At the PBE level, ordered K0.5Na0.5ZnF3 (Fm-3m, No. 225) shows a CBM effective mass of 0.45 m₀.
At the PBEsol level, ScCu4In3O8 (C2/m) shows a CBM effective mass of 0.48 m₀.
According to PBEsol, CaTiO3 (Pm-3m, No. 221) (lattice parameters set to CaSnO3 values) has a CBM effective mass of 0.60 m₀.
According to PBE+D3, ordered Ge1.5Si1.5N4 (P-6, No. 174) (-1.5% (0001) biaxial strain) has a CBM effective mass of 0.43 m₀.
According to PBE, CdIn2Se2Te2 (C2, No. 5) has a CBM effective mass of 0.10 m₀.
According to PBEsol, CrSi2 (P6422, No. 181) (+2.4% axial strain in the [0001] direction) has a CBM effective mass of 0.78 m₀. Experiment gives unstrained CrSi2 (C40, P6222) an electron mass of 20.2 m_e (density-of-states).
At the PBE+D3(BJ) level, ordered AlSe0.25S0.75 (P3m1, No. 156) shows a CBM effective mass of 0.51 m₀.
At the PBE level, CuTaO3 (R-3c, No. 167) shows a CBM effective mass of 0.58 m₀.
According to PBEsol, ordered Ge0.5Si0.5O2 (P321, No. 150) (-2% (0001) biaxial strain) has a CBM effective mass of 0.56 m₀.
According to PBE, Cd2SeS (P-4m2) has a CBM effective mass of 0.09 m₀.
At the PBE+D4 level, ordered CsCl0.25Br0.75 (Cmmm, No. 65) (-1% (001) biaxial strain) shows a CBM effective mass of 0.33 m₀.
At the r²SCAN level, HfZrO4 (P21/m) shows a CBM effective mass of 0.92 m₀.
According to LAK, Ba2In2O5 (Ima2) has a CBM effective mass of 0.31 m₀.
At the PBEsol level, ordered HfS0.5Se1.5 (P-3m1, No. 164) (ordering with P-3m1 symmetry, 25% of pairs unlike) (remark: doubtful: the gap is so narrow that the bands may be inverted) shows a CBM effective mass of 0.41 m₀.
According to r²SCAN, LaSc3O6 (P3m1, No. 156) has a CBM effective mass of 1.23 m₀.
At the revPBE level, ordered KTa0.5Nb0.5O3 (R3m, No. 160) shows a CBM effective mass of 0.48 m₀.